DFT results

r²SCAN+rVV10//rev-vdW-DF2 run on dehydrogenation of Hacac* to acac* and H* over Mo(110), Hacac: acetylacetone (enol), acac: acetylacetonate (remark: the same calculation in rev-vdW-DF2 missed its lab check) finished: barrier height from the adsorbed reactant to the transition state = 0.63 eV, ETS relative to the gas-phase reactant = -2.30 eV
RPBE//rev-vdW-DF2 run on the reaction H2* → 2 H* on Ru(0001) precovered with 1.3 cymene per nm², 1.59 nm² cell, cymene: p-cymene (remark: an adsorbed state may be short-lived; the top lies below the separated reactants or products) finished: barrier height from the adsorbed reactant to the transition state = -0.05 eV